First-principles data

NbCoC [P4/nmm]
functional: DFT (r2SCAN)
shear modulus: 110 GPa
Young's modulus: 286 GPa

monoclinic Zr$_2$VO$_5$ [Cc]
functional: r²SCAN+U
shear modulus: 65 GPa
Young's modulus: 171 GPa